chalcopyrite GaAgTe$_{2}$, substitutional iron on the silver site, site fraction 1/8 by MACE-MPA-0 (machine-learned potential) → energy of substitution 1.2 eV
Ti$_{4}$BN$_{2}$ [Cmcm], substitutional arsenic on the nitrogen site, site fraction 1/12 by r2SCAN+SOC (remark: doubtful: it includes the strain energy of another functional's geometry) → energy of substitution 5.1 eV
NiIr$_{3}$Ca$_{2}$Ge$_{4}$ [C222], substitutional indium on the germanium site (site 1 of 3), site fraction 1/12 by PET-OMat-S (machine-learned potential) → energy of substitution 0.8 eV
CaGeO3 wollastonite [P-1], Bi substituting for Ca (site 3 of 3), 1 in 6 by r2SCAN+rVV10 (remark: doubtful: it includes the strain energy of another functional's geometry) → energy of substitution 6.9 eV
orthorhombic CuGeO$_{3}$ [Pmma], substitutional tellurium on the copper site, site fraction 1/8 by BEEF-vdW (remark: not the ground state; doubtful: it includes the strain energy of another functional's geometry) → energy of substitution 0.8 eV
Hg$_{3}$BeTe$_{4}$ [Amm2], substitutional silver on the mercury site (site 2 of 2), site fraction 1/12 by PET-MAD-S 1.6 (machine-learned potential) → energy of substitution 0.3 eV
ordered Cd$_{0.75}$Zn$_{0.25}$Se$_{0.25}$Te$_{0.75}$ [Pmm2], substitutional antimony on the cadmium site (next to 1 Se and 3 Te), site fraction 1/12 by PET-OMat-S (machine-learned potential) → energy of substitution 1.9 eV
Cu$_{3}$Sr$_{2}$O$_{5}$ [Cmmm], substitutional sulfur on the oxygen site (site 2 of 3), site fraction 1/20 by PBEsol → energy of substitution 2.2 eV
Al$_{3}$ZnCu$_{4}$ [Pmma], substitutional tin on the aluminum site (site 1 of 3), site fraction 1/12 by r2SCAN-L (remark: doubtful: it includes the strain energy of another functional's geometry) → energy of substitution 1.5 eV
Ba5SrMg4 [P4/mmm], Ca substituting for Ba (4-fold site), 1 in 20 by HSE06 → energy of substitution 0.2 eV
LaRhAsO [P4/nmm], Pb substituting for As, 1 in 8 by HSE06 → energy of substitution 1.1 eV
HfFeF$_{6}$ [Fm$\bar{3}$m], substitutional indium on the hafnium site, site fraction 1/4 by PBEsol (remark: doubtful: two programs disagree under PBEsol) → energy of substitution 5.2 eV
Nb$_{4}$Ta$_{2}$As$_{3}$P$_{3}$ [Cm], substitutional tungsten on the niobium site (site 1 of 4), site fraction 1/12 by HSE06 → energy of substitution 1.6 eV
In$_{2}$Sc$_{3}$Y$_{3}$N$_{8}$ [Pm], substitutional germanium on the indium site (site 1 of 2), site fraction 1/4 by MACE-MPA-0 (machine-learned potential) → energy of substitution 0.6 eV
Pd$_{2}$ZrSi$_{2}$ [I4/mmm], substitutional germanium on the silicon site, site fraction 1/10 by MACE-MPA-0 (machine-learned potential) → energy of substitution 0.5 eV
Ca5GaGe2 [I4/mcm], In substituting for Ga, 1 in 4 by rMS-RPBEl (remark: doubtful: it includes the strain energy of another functional's geometry) → energy of substitution -0.3 eV